First-principles data

Compound	Symmetry	Case	Method	Remark	Result
Mo2 Nb1 Se8 V1	P-6m2, No. 187	substitutional chlorine impurity at the selenium site (site 4 of 4), 1 of 24 replaced	HSE06+D3(BJ)	doubtful: the cells may be in different spin or electronic states, so their differences needn't come from the stated change	near-Fermi-level density of states (DOS, window half-width ≈ 0.4 eV) 0.158 states/eV per atom; near-EF spin polarization -0.86 %; net magnetic moment of the simulation cell (spin only) 3.306 Bohr magnetons
RuO2	P42/mnm	P substituting for Ru, 6.25% P	DFT-HSE06	-	near-Fermi-level density of states (DOS, window half-width ≈ 0.4 eV) 0.220 states/eV per atom
Hf1 P1 Ti1	P31m, No. 157	substitutional manganese impurity at the hafnium site, 1 of 9 replaced	HSE12s	-	near-Fermi-level density of states (DOS, window half-width ≈ 0.4 eV) 0.461 states/eV per atom; near-EF spin polarization -4.75 %; net magnetic moment of the simulation cell (spin only) 3.467 Bohr magnetons; largest single-site spin moment (m_max) 4.363 Bohr magnetons
Cr2 In1 Te4	I4_1/amd, No. 141	substitutional tin impurity at the chromium site, 1 of 8 replaced	DFT-HSE06	-	near-Fermi-level density of states (DOS, window half-width ≈ 0.4 eV) 0.241 states/eV per atom; near-EF spin polarization 73.13 %; net magnetic moment of the simulation cell (spin only) 23.62 Bohr magnetons; largest single-site spin moment (m_max) 3.752 Bohr magnetons
Au2Zn2In	I4/mmm	Sn substituting for In, 1 in 5	r²SCAN+SOC	-	near-Fermi-level density of states (DOS, window half-width ≈ 0.4 eV) 0.301 states/eV per atom
P1 Sb3 Zr5	P6_3/mcm, No. 193	neutral antimony-on-zirconium antisite (17-fold site), 36 atoms per supercell	r²SCAN+SOC	-	near-Fermi-level density of states (DOS, window half-width ≈ 0.4 eV) 0.526 states/eV per atom
Al3 Ga1 S2 Se3	Cm, No. 8	-	DFT-r2SCAN	-	near-Fermi-level density of states (DOS, window half-width ≈ 0.4 eV) 0.179 states/eV per atom
N6 Nb4 V1 Zr1	R3, No. 146	-	r²SCAN+SOC	-	near-Fermi-level density of states (DOS, window half-width ≈ 0.4 eV) 0.313 states/eV per atom
Hf1 Pd6 Sc1	P4/mmm, No. 123	substitutional cobalt impurity at the palladium site (next to 8 Pd and 4 Sc), 1 of 24 replaced	vdW-DF2	doubtful	near-Fermi-level density of states (DOS, window half-width ≈ 0.4 eV) 0.342 states/eV per atom
Ag1 Co1 Ru6	P4/mmm, No. 123	substitutional gold impurity at the silver site, 1 of 4 replaced	r²SCAN+SOC	-	near-Fermi-level density of states (DOS, window half-width ≈ 0.4 eV) 1.212 states/eV per atom
chi-WCo3	-	-	DFT-HSE06	-	near-Fermi-level density of states (DOS, window half-width ≈ 0.4 eV) 0.355 states/eV per atom; near-EF spin polarization 12.51 %; largest single-site spin moment (m_max) 1.190 Bohr magnetons
S2 Se2 Sn1 Ta1	P-3m1, No. 164	substitutional bromine impurity at the sulfur site, 1 of 8 replaced	rev-vdW-DF2	-	near-Fermi-level density of states (DOS, window half-width ≈ 0.4 eV) 0.437 states/eV per atom
β1-Cu3Al	Fm-3m	Bi substituting for Al, 6.25% Bi	DFT-PBEsol	doubtful	near-Fermi-level density of states (DOS, window half-width ≈ 0.4 eV) 0.244 states/eV per atom
Sc3 Te4	Cmmm, No. 65	neutral tellurium vacancy (4-fold site), 28 atoms per supercell	r²SCAN+SOC	-	near-Fermi-level density of states (DOS, window half-width ≈ 0.4 eV) 0.539 states/eV per atom
Pt1 Rh1 Sc1 Y1	P4mm, No. 99	neutral yttrium-on-scandium antisite, 32 atoms per supercell	BEEF-vdW	-	near-Fermi-level density of states (DOS, window half-width ≈ 0.4 eV) 0.576 states/eV per atom
La2RhZn3	Pmm2	Pt substituting for Rh, 1 in 4	DFT-PBEsol	-	near-Fermi-level density of states (DOS, window half-width ≈ 0.4 eV) 0.729 states/eV per atom
MnSn2SbO8	Cmmm	neutral Sn vacancy, 24-atom cell	DFT-PBEsol	-	near-Fermi-level density of states (DOS, window half-width ≈ 0.4 eV) 0.231 states/eV per atom; near-EF spin polarization 29.55 %; net magnetic moment of the simulation cell (spin only) 3.094 Bohr magnetons; largest single-site spin moment (m_max) 2.132 Bohr magnetons
ordered Fe5Ga0.5Al2.5	C2, No. 5	neutral iron-on-aluminum antisite (next to 10 Fe), 32 atoms per supercell	r²SCAN+rVV10	doubtful: the cells may differ in a second way, such as a distortion that only some of them made, so their differences needn't come from the stated change	near-Fermi-level density of states (DOS, window half-width ≈ 0.4 eV) 0.515 states/eV per atom; near-EF spin polarization -44.98 %; net magnetic moment of the simulation cell (spin only) 51.53 Bohr magnetons; largest single-site spin moment (m_max) 2.909 Bohr magnetons
Ag1 Pd8	C2/m, No. 12	-	DFT-r2SCAN	-	near-Fermi-level density of states (DOS, window half-width ≈ 0.4 eV) 1.566 states/eV per atom
NiAs-type aluminum monophosphide	-	substitutional rhenium impurity at the aluminum site, 1 of 24 replaced	DFT-PBEsol	-	near-Fermi-level density of states (DOS, window half-width ≈ 0.4 eV) 0.246 states/eV per atom
Cu1 S4 Sb1 Sn1	Imma, No. 74	substitutional lead impurity at the tin site, 1 of 4 replaced	DFT-r2SCAN	-	near-Fermi-level density of states (DOS, window half-width ≈ 0.4 eV) 0.303 states/eV per atom
ordered Hf0.25Zr0.75N	C2/m, No. 12	substitutional carbon impurity at the nitrogen site (next to 1 Hf and 5 Zr), x_C = 25%	LAK	-	near-Fermi-level density of states (DOS, window half-width ≈ 0.4 eV) 0.273 states/eV per atom
La3 N6 W2	I4/mmm, No. 139	neutral boron interstitial, 33 atoms per supercell	DFT-PBEsol	-	near-Fermi-level density of states (DOS, window half-width ≈ 0.4 eV) 0.285 states/eV per atom
BaNiGa2	Cmcm	Cu substituting for Ni, 1 in 8	HSE12	-	near-Fermi-level density of states (DOS, window half-width ≈ 0.4 eV) 0.389 states/eV per atom